First-principles data

* GeSiO4 (C2): HSE calculated Eg 6.23 eV